{"formula": "hexagonal Al6LuTi", "sg": "P-6m2", "xc": "r2SCAN meta-GGA", "resistivity from phonons at 300 K (in the basal plane) [μΩ cm]": 43.32, "resistivity from phonons at 300 K (along c) [μΩ cm]": 54.73, "electron-phonon coupling constant λ": 0.521, "electrons' mean free path at 300 K [nm]": 4.426}
{"formula": "C14 Be2Mo", "xc": "r2SCAN meta-GGA", "resistivity from phonons at 300 K (in the basal plane) [μΩ cm]": 30.61, "resistivity from phonons at 300 K (along c) [μΩ cm]": 17.50, "electron-phonon coupling constant λ": 0.409, "electrons' mean free path at 300 K [nm]": 6.891}
{"formula": "YAlGe", "sg": "P-62m", "xc": "r2SCAN meta-GGA", "remark": "doubtful", "resistivity from phonons at 300 K (in the basal plane) [μΩ cm]": 151.9, "resistivity from phonons at 300 K (along c) [μΩ cm]": 97.26, "electron-phonon coupling constant λ": 0.571, "electrons' mean free path at 300 K [nm]": 3.838}
{"formula": "WRu2Pd", "sg": "P4/mmm", "xc": "r2SCAN meta-GGA", "resistivity from phonons at 300 K (in the basal plane) [μΩ cm]": 10.98, "resistivity from phonons at 300 K (along c) [μΩ cm]": 12.94, "electron-phonon coupling constant λ": 0.358, "electrons' mean free path at 300 K [nm]": 10.04}